Q: What does LAK give for AlCTa2 MAX phase (remark: not checked against measurements)?
A: The combined area of the spin-up and spin-down Fermi surfaces is 21.6 Å⁻², the average Fermi velocity is 7.38 ×10⁵ m/s and the N(EF) is 0.298 states/(eV atom).

Task: estimate the transition-state theory on rev-vdW-DF2//r2SCAN+rVV10 result for the etch step (*Ge)2(*GeF)SiF + HF(g) → (*Ge)(*GeF)SiF2 + *GeH (HF breaking the Si-Ge back bond) on (100)-oriented Si0.5Ge0.5 with a 2×1 surface whose dimer atoms each carry one F (Si site with initial bond lengths Si-F 1.59 Å and Si-Ge 2.38, 2.38, 2.46 Å, breaking the 2.38 Å bond, 1.22 nm² cell) (remark: r2SCAN+rVV10 missed its lab check on barriers; one random arrangement of the alloy).
Answer: base-10 logarithm of the reaction rate in s⁻¹ per unoccupied site, starting from the gaseous reactant at 1 Torr and 25 °C -12.9, base-10 logarithm of the reaction rate in s⁻¹ per unoccupied site, starting from the gaseous reactant at 1 Torr and 250 °C -6.2, base-10 logarithm of the reaction rate in s⁻¹ per unoccupied site, starting from the gaseous reactant at 1 Torr and 600 °C -2.5, log10 of the rate constant in s⁻¹ for passage from the adsorbed state through the TS at 25 °C -10.9, log10 of the rate constant in s⁻¹ for passage from the adsorbed state through the TS at 250 °C -0.8 and log10 of the rate constant in s⁻¹ for passage from the adsorbed state through the TS at 600 °C 4.5

Q: What does scalar-relativistic MP2 give for a pair of neutral Y and Sb atoms in vacuum (energy: CM frame, scattering: classical, potential: repulsive part, state: lowest found) (remark: not checked against measurements; less sure, as one determinant describes the pair poorly)?
A: The momentum-transfer cross section at 100 eV is 5.54 Å², the momentum-transfer cross section at 300 eV is 3.40 Å², the momentum-transfer cross section at 1000 eV is 1.87 Å² and the momentum-transfer cross section at 3000 eV is 0.994 Å².

Task: estimate the rev-vdW-DF2//r2SCAN+rVV10 result for the reaction 1/2 F2(g) → F(surface) on Si(100)-p(2×2) + 10.2 F/nm², adsorbed on the bare buckled-dimer surface (cell area 1.18 nm²) (remark: r2SCAN+rVV10 missed its lab check on metals; a rebuilt layer, which a real surface needn't reach).
Answer: ΔEr averaged over coverage from 0 to this value -4.40 eV and average ΔE of reaction over the coverage range from 8.5 per nm² to the present coverage -4.03 eV

Q: What does PBEsol on r2SCAN geometries give for lanthanum diffusion by exchange with a vacancy in tetragonal tungsten disilicide (WSi2) (I4/mmm) (occupying the Si lattice site, associated with a missing Si atom) (remark: the same calculation in r2SCAN missed its lab check; may not be converged with the cell's size; an upper bound)?
A: The activation energy of diffusion at a fixed vacancy concentration is -0.46 eV.

Task: estimate the r2SCAN+rVV10//rev-vdW-DF2 result for the elementary step CH3C(C)CH* + * → CH3CC* + CH* on Mo(110) (remark: the same calculation in rev-vdW-DF2 missed its lab check).
Answer: activation energy from the adsorbed reactant 0.48 eV

Task: estimate the HSE result for hafnium replacing magnesium in cubic magnesium oxide (MgO) (Fm-3m) (μi = μi(pure element) for every species) (remark: a hybrid suits this metal reservoir poorly; not checked against measurements).
Answer: defect formation energy E^f for a mid-gap Fermi level -0.66 eV, stable charge state q at midgap EF 2 e, E_form at the VBM (q = +2) -7.20 eV, E_form at the VBM (q = +1) -1.67 eV and E_form at the VBM (q = 0) 4.69 eV

Q: What does r2SCAN+rVV10 give for a free-standing (011) film of 6 cation layers cut from polar orthorhombic (Pca21) Hf0.5Zr0.5O2 (polar axis c, Hf and Zr in alternate planes, 1×2 cell, with 1 × (O²⁻ added on the positive face and O²⁻ taken off on the negative face) per 75 Å² cell) (remark: not checked against measurements)?
A: The cation layer 1–2 spacing (numbering from the +P face) is 1.476 Å, the cation layer 2–3 spacing (numbering from the +P face) is 1.883 Å, the cation layer 3–4 spacing (numbering from the +P face) is 1.730 Å, the cation layer 4–5 spacing (numbering from the +P face) is 1.998 Å and the cation layer 5–6 spacing (numbering from the +P face) is 1.483 Å.